Computed values

PBEsol+DMFT predicts that RuB2 [Pmmn] (+0.75% shear strain between [001] and [100]) has a largest lasting moment of a d shell in the paramagnet of 0.043 μB, a largest instantaneous moment of a d shell of 1.503 μB and a mass enhancement of the quasiparticles of 1.073. rSCAN gives orthorhombic RbTlGeCl5Br [No. 44] a computed smallest direct gap of 1.918 eV. PET-OMat-S (machine-learned potential) gives tetragonal Cs2Na2STe [No. 99] a bulk modulus of 16 GPa. LDA predicts that hexagonal Sc2PBi [No. 194] has a lowest optical phonon at the zone centre (negative if imaginary) of 55.65 cm⁻¹. PBEsol predicts that cubic NbRhSb [No. 216] has an elastic constant C44 of 41.93 GPa, a Poisson's ratio (Hill average) of 0.390, a longitudinal speed of sound in a polycrystal of 4.986 km/s, a transverse speed of sound in a polycrystal of 2.119 km/s and an elastic Debye temperature of 265.8 K. PBEsol predicts that rhombohedral Hg4CdS5 [No. 160] has an elastic constant C44 of 13.85 GPa, a Poisson's ratio (Hill average) of 0.378, a longitudinal speed of sound in a polycrystal of 3.403 km/s, a transverse speed of sound in a polycrystal of 1.506 km/s and an elastic Debye temperature of 172.5 K. PBEsol gives Cr3Si-type V3Pt ((001) plane strained biaxially by +0.8%) a density of states within about 0.2 eV of the Fermi level of 1.437 states/eV per atom, an energy relative to the unstrained cell of 2.576 meV/atom and a mean in-plane stress, positive in tension of 3.691 GPa. PBEsol+DMFT predicts that rhombohedral NiAuCu2 [No. 160] has a largest lasting moment of a d shell in the paramagnet of 0.357 μB, a largest instantaneous moment of a d shell of 1.016 μB and a mass enhancement of the quasiparticles of 2.078.